Computed values

Ti3C2N [I4/mmm] was studied in PBEsol, where its E_form equals -1.29 eV per atom.

orthorhombic CsCaBr2Cl [Cmmm] was studied in PBEsol, where its E_form equals -2.20 eV per atom.

Within AM05, orthorhombic TiMoSi [Ima2] (remark: doubtful: it includes the strain energy of another functional's geometry) is found to have an E_form of -0.63 eV per atom.

AlSe [R3m] was studied in MS2 (remark: doubtful: it includes the strain energy of another functional's geometry), where its E_form equals -0.82 eV per atom.

Within HSE06, tetragonal LiBaOH [P4/nmm] (remark: doubtful: it includes the strain energy of another functional's geometry) is found to have an E_form of -1.55 eV per atom.

Within PBEsol, rhombohedral CaIrGaAl [R3m] is found to have an E_form of -0.58 eV per atom.

As measured, Y2S3 (P21/m) has a formation enthalpy of -1180 kJ/mol, or -2.446 eV/atom (298 K). Within PET-OMat-S (machine-learned potential), Y2S3 [C2/m] is found to have an E_form of -2.10 eV per atom.

Within PET-OMat-S (machine-learned potential), rhombohedral ordered In0.75Ga0.25P [R3m] is found to have an E_form of -0.25 eV per atom.

tetragonal Rh5Ni [P4/mmm] was studied in RPA@r2SCAN (remark: doubtful: it includes the strain energy of another functional's geometry), where its E_form equals 0.01 eV per atom.

Within r²SCAN, In7PAs6 [R3m] is found to have an E_form of -0.39 eV per atom.

Within r2SCAN+rVV10, monoclinic ordered KGa0.5Al0.5O2 [P2/m] is found to have an E_form of -2.31 eV per atom.

Within LDA, tetragonal Au4Ag3 [I4/mmm] (remark: doubtful: it includes the strain energy of another functional's geometry) is found to have an E_form of -0.01 eV per atom.

monoclinic ordered VS1.5Se0.5 [Pm] was studied in r2SCAN+D3(BJ), where its E_form equals -1.05 eV per atom.

BeHgMg2S4 [R3m] was studied in r²SCAN, where its E_form equals -1.10 eV per atom.

tetragonal LaAg2GeSi [I4mm] was studied in vdW-DF3-opt2, where its E_form equals -0.49 eV per atom.

tetragonal Ca2La2Rh [P4/mmm] was studied in r2SCAN+rVV10, where its E_form equals -0.30 eV per atom.

tetragonal YAuCu [I4mm] was studied in optB88-vdW, where its E_form equals -0.58 eV per atom.

trigonal CaAg2SeTe [P3m1] was studied in r²SCAN, where its E_form equals -0.89 eV per atom.

tetragonal Mg3PtCu2 [P4/mmm] was studied in MACE-MPA-0 (machine-learned potential), where its E_form equals -0.35 eV per atom.

Measurements on SiP (Cmc21) find a formation enthalpy of -62 kJ/mol (298 K, relative to white phosphorus). Within LDA, rhombohedral SiP [R-3m] is found to have an E_form of -0.13 eV per atom.

LaRuIrGa2 [I-4m2] was studied in PBEsol, where its E_form equals -0.57 eV per atom.

rhombohedral ordered BiSbS1.5Se1.5 [R3m] was studied in rVV10, where its E_form equals -0.35 eV per atom.

monoclinic ZnSiPAs [Cc] was studied in r²SCAN, where its E_form equals -0.34 eV per atom.

Within r²SCAN, Ta2Nb3VC3 [P3m1] is found to have an E_form of -0.62 eV per atom.